First-principles data

| Crystal | Symmetry | System | Method | Remark | Result |
|---|---|---|---|---|---|
| Rh3Zn2Si | P-3m1 | spin-orbit: if heavy | phonons alone in r²SCAN, at 300 K | - | phonon-limited electrical resistivity at 300 K (r2SCAN, including any spin-orbit correction) 5.58 μΩ·cm; electron mean free path λ at 300 K (r2SCAN, with any SOC correction) 37.4 nm |
| Mn-Be compound MnBe | Pm-3m, no. 221 | - | DFT (PBEsol) | - | volume 9.6 Å³ per atom |
| MgTaNb2O3 (magnesium tantalum niobium oxide) | P4/mmm, no. 123 | - | r²SCAN, intrinsic part, bands filled at 300 K | without its moments | r2SCAN SHC -190 ħ/e S/cm; collinear spin Hall conductivity from r2SCAN with spins parallel to the spin current 103 ħ/e S/cm |
| MnFe2TiO6 (manganese iron titanium oxide) | R3, no. 146 | - | r²SCAN+U | - | ΔH_f -2.24 eV atom⁻¹ |
| WTe2 (tungsten(IV) telluride) | R3m, no. 160 | - | HSE06+D3 | without LO-TO splitting | maximum zone-center phonon frequency (no LO-TO splitting) 260 1/cm |
| NiMnCr2O6 (nickel manganese chromium oxide) | R3, no. 146 | - | r²SCAN+U | - | magnetic moment 0.70 Bohr magnetons per atom |
| BiSnSe2 (bismuth tin selenide) | P4/mmm, no. 123 | (211) slab | r²SCAN+rVV10 | perhaps lowered by a distortion | surface energy γ 0.16 J m-2 |
| Mg2TiO4 | Fd-3m | temperature: 300 | Boltzmann equation in PET-MAD, on a structure that the potential relaxed and DFT didn't | - | relative coherence contribution to the lattice thermal conductivity at 300 K (BTE, machine-learned potential) 2.70 %; fractional four-phonon scattering rate Γ_4/Γ_tot of heat-carrying phonons at 300 K from the Boltzmann transport equation (BTE) using an ML interatomic potential 3.1 %; Λ at κ_cum/κ_L = 0.5 (MLP-based phonon BTE, 300 K) 59.0 nm; aa component of the lattice thermal conductivity tensor at 300 K (phonon Boltzmann equation, ML interatomic potential) 27.78 W m⁻¹ K⁻¹; MLIP-based phonon thermal conductivity in the b direction at 300 K from Boltzmann transport theory 27.78 W m⁻¹ K⁻¹; κ_L along c at 300 K (MLIP-BTE) 27.78 W m⁻¹ K⁻¹ |
| CuPbTlGeO4 | P21/c, no. 14 | - | r²SCAN+U | - | compression modulus 17 GPa |
| Sc-Os-Ga compound ScOs2Ga | Fm-3m, no. 225 | - | r2SCAN meta-GGA | - | minimum principal-axis plasma energy ħω_p,min 5.94 eV; plasma frequency anisotropy ω_p,mid/ω_p,max along the principal axes 1; solar absorptance α_s (flat surface) 37 %; visible light transmission (VLT) at 10 nm film thickness 56 %; −Re(ε)/Im(ε) at a wavelength of 633 nm 0.69; 633 nm reflectivity 51 % |
| Zr3TiPt2N | Fd-3m | - | r2SCAN meta-GGA | - | density 10.44 g/cm3; formation energy with respect to competing phases -12 meV/atom; E_coh 6.74 eV atom⁻¹; electronic density of states at the Fermi level N(E_F) 0.30 per eV per atom |
| rocksalt dysprosium monobismuthide | - | - | r²SCAN+rVV10 | - | volume 30.8 Å³ per atom |